Computed values

| Formula | Space group | Theory | Remark | Result |
|---|---|---|---|---|
| Al<sub>6</sub>PAs<sub>2</sub>Sb<sub>3</sub> | P3m1, #156 | r²SCAN | - | mean electron mass 0.37 electron masses |
| gallium telluride (Ga<sub>3</sub>Te<sub>4</sub>) | Fd-3m, #227 | PBE+D3(BJ) | - | calculated band gap 0.00 eV |
| In2Al3AsSb4 | Imm2 | GGA-PBE | - | energy of formation -0.17 eV per atom |
| barium lead zirconium oxide (BaPbZr<sub>2</sub>O<sub>6</sub>) | Pmm2, #25 | LDA | doubtful | hole mass (harmonic mean over directions) 1.684 m_e |